Computed values

Crystal & System & Functional & Remark & IAO partial charge on O in the ground state [e] \\
\hline
HfO2/SiO2 on Si(110) & O atom (bonded to 2 Si at 1.62 to 1.65 Å with an angle of 138°; 3.3 Å from the defect's centre; 0.7 Å into the amorphous SiO2 from the Si/SiO2 interface at the channel's upper face) at a Si dangling bond (backed by three Si, a centre of the Pb family) (charge +1; 1.1 Å into the Si from the Si/SiO2 interface at the channel's upper face) in a stack & HSE06 & one small model of the interface & -0.89 \\
(111)Si/SiO2 structure & O atom (bonded to 2 Si at 1.64 Å with an angle of 122°; 2.6 Å from the defect's centre; 2.6 Å into the amorphous SiO2 from the interface) at an O vacancy (charge 0; 2.2 Å into the amorphous SiO2 from the interface) in a stack & HSE06 & one small model of the interface & -0.92 \\
monoclinic HfO2(001) slab supported on non-crystalline SiO2 & O atom (bonded to 1 Si at 1.63 Å and 1 Hf at 1.97 Å with an angle of 137°; bonded to the added Hf; 2.4 Å into the amorphous SiO2 from the interface) at interstitial Hf (charge +2; 1.0 Å into the amorphous SiO2 from the interface) in a stack & HSE06 & one small model of the interface; includes a wider rearrangement of the stack; atoms move off their sites & -0.81 \\